Ti-Fe-Ag compound Ti3Fe2Ag [P4/mmm] / r2SCAN meta-GGA / magnon bandwidth: 488 meV / fastest magnon speed: 24 km/s / slowest magnon speed: 15 km/s
orthorhombic AlGdO3, Gd 3d5/2 core level / HSE06 hybrid DFT / binding energy from the valence band top: 1179.75 eV
Zr-Pd-Au compound Zr2PdAu [P4/mmm], 197Au Mössbauer effect / r2SCAN meta-GGA / quadrupole splitting (Au): -1.86 mm/s / field gradient Vzz (Au): -17.5 ×10²¹ V/m² / field gradient's asymmetry (Au): 0.00
Ag-Au-Ga compound Ag2AuGa8 [C2/m], 197Au Mössbauer effect / r2SCAN meta-GGA / quadrupole splitting (Au): 0.94 mm/s / field gradient Vzz (Au): 8.80 ×10²¹ V/m² / field gradient's asymmetry (Au): 0.24
Ca3Ti2O7 [Cmc21], holes / r2SCAN+SOC (remark: The holes are so heavy that they may hop rather than move in bands, which the calculation assumes) / highest power factor over relaxation time (900 K): 19 ×10¹⁰ W/(m K² s)
Hf3Au2Ga4 [C2/m] / r2SCAN meta-GGA / field gradient Vzz (Au): 10.8 ×10²¹ V/m² / field gradient's asymmetry (Au): 0.11 / quadrupole coupling size (Au): 142 MHz / highest NQR line (Au): 71.4 MHz
Hf-Au-In compound Hf3AuIn2 [P4/mmm], 197Au Mössbauer effect / r2SCAN meta-GGA / quadrupole splitting (Au): -2.34 mm/s / field gradient Vzz (Au): -22.1 ×10²¹ V/m² / field gradient's asymmetry (Au): 0.00
sodium copper plutonium sulfide (Na2Cu2PuS4) [C2/m] / r2SCAN shifted to the HSE06 gap / onset of direct absorption at 10 per μm: 1.86 eV / direct absorption at 589 nm: 19 per μm
SrZr0.875Hf0.125O3 [Pnma], random alloy / HSE06 hybrid DFT / calculated band gap with spin-orbit coupling: 5.35 eV / calculated least direct gap: 5.39 eV / calculated gap bowing: 0.18 eV
calcium tantalum oxide (Ca3TaO6) [R-3] / HSE06 hybrid DFT / sizes of the largest moments within atomic spheres (O): 0.23 μB
AlIr2Co2Mn2Si [P-4m2] / r2SCAN meta-GGA / field gradient Vzz (Ir): -1.85 ×10²¹ V/m² / field gradient's asymmetry (Ir): 0.94
Ni-Pd-Pt compound Ni2PdPt [P4/mmm] / r2SCAN meta-GGA / field gradient Vzz (Pt): 3.02 ×10²¹ V/m² / field gradient's asymmetry (Pt): 0.00
Ba-Rh-Ag-Au compound Ba6RhAg2Au [P21/c] / r2SCAN meta-GGA / field gradient Vzz (Au): 4.92 ×10²¹ V/m² / field gradient's asymmetry (Au): 0.91
Mg-Rh-Au-In compound Mg5RhAu2In2 [P4/mbm] / r2SCAN meta-GGA / field gradient Vzz (Au): 8.63 ×10²¹ V/m² / field gradient's asymmetry (Au): 0.59 / quadrupole coupling size (Au): 114 MHz / highest NQR line (Au): 60.3 MHz
Y-Pt-Al compound YPt2Al5 [Immm] / r2SCAN meta-GGA / field gradient Vzz (Pt): -2.05 ×10²¹ V/m² / field gradient's asymmetry (Pt): 0.66
Nb-Rh-Au compound Nb3Rh2Au [P4/mmm], 197Au Mössbauer effect / r2SCAN meta-GGA / quadrupole splitting (Au): -2.08 mm/s / field gradient Vzz (Au): -19.6 ×10²¹ V/m² / field gradient's asymmetry (Au): 0.00
half-Heusler NiTiSb / r2SCAN meta-GGA / lowest plasmon: 15.92 eV
a-TiO1.45N0.36 deposited on GaAs / r2SCAN with hybrid band edges (remark: a learned potential made the glass; this method failed its lab check) / electron barrier: 0.446 eV
C8H10FeO4 [P-1] / r2SCAN+rVV10 shifted to the HSE06 gap / refractive index at 589 nm (at 15° from b): 1.61 / refractive index at 589 nm (at 11° from c): 1.63 / refractive index at 589 nm (at 36° from a): 1.96
Co-Ir compound Co3Ir [P-6m2], 193Ir Mössbauer effect / r2SCAN meta-GGA / quadrupole splitting (Ir): 0.38 mm/s / field gradient Vzz (Ir): 2.48 ×10²¹ V/m² / field gradient's asymmetry (Ir): 0.00
Au-In compound AuIn5 [C2/m] / r2SCAN meta-GGA / energy above hull: 81 meV/atom
potassium mercury nickel bromide (K2Hg2NiBr8) [C2/m] / r2SCAN+U+rVV10 / energy above hull: 41 meV/atom / density: 5.09 g/cm³ / formation energy with spin-orbit coupling: -0.982 eV/atom
IrRuNiBa3O9 [P-3m1], 193Ir Mössbauer effect / r2SCAN meta-GGA / quadrupole splitting (Ir): 1.63 mm/s / field gradient Vzz (Ir): 10.6 ×10²¹ V/m² / field gradient's asymmetry (Ir): 0.00
AuGeAs [C2] / GW (G₀W₀@HSE06) / calculated band gap: 0.45 eV
Cr-Ni-Pt compound CrNi14Pt [P4/mmm] / r2SCAN meta-GGA / field gradient Vzz (Pt): 1.43 ×10²¹ V/m² / field gradient's asymmetry (Pt): 0.00
Cu5Bi2B4O14 [P-1], calculated at 300 K / r2SCAN meta-GGA / lattice thermal conductivity within one 100 nm grain (a): 1.8 W/(m K) / lattice thermal conductivity within one 100 nm grain (b): 1.8 W/(m K) / lattice thermal conductivity within one 100 nm grain (c): 1.9 W/(m K)
monoclinic TaInO4, W substitutional on Ta, at the defect's most favorable μ limit / r2SCAN with HSE06 band edges / formation energy with Fermi level at valence band top (charge +1): -3.60 eV / formation energy with Fermi level at valence band top (charge 0): 0.55 eV / formation energy with Fermi level at valence band top (charge -1): 5.22 eV / formation energy with Fermi level at valence band top (charge -2): 10.45 eV / formation energy with Fermi level at valence band top (charge -3): 16.02 eV
LaBa2SbO6 [R-3], Y substitutional on Ba, at the defect's most favorable μ limit / r2SCAN with HSE06 band edges / formation energy with Fermi level in mid gap: 2.09 eV
Ti-Ni-Pt-Ga compound TiNiPtGa [I-4m2] / r2SCAN meta-GGA / field gradient Vzz (Pt): -2.67 ×10²¹ V/m² / field gradient's asymmetry (Pt): 0.00
strontium tungsten nitride (SrWN3) [P1] / r2SCAN meta-GGA / rms displacement at 298 K (Sr, a): 0.078 Å / rms displacement at 298 K (Sr, b): 0.089 Å / rms displacement at 298 K (Sr, c): 0.085 Å / rms displacement at 298 K (W, a): 0.053 Å / rms displacement at 298 K (W, b): 0.062 Å / rms displacement at 298 K (W, c): 0.063 Å
W-Fe-Rh compound WFeRh2 [P4/mmm] / r2SCAN+SOC / magnetic anisotropy constant: 1.86 MJ/m³ / magnetic anisotropy energy: 0.64 meV per magnetic atom / magnetic anisotropy field: 11 T / magnetic hardness parameter: 3.72 / bound on the energy product: 34 kJ/m³
rubidium lithium actinium iodide (RbLi2AcI6) [R-3] / r2SCAN+rVV10 / energy above hull: 74 meV/atom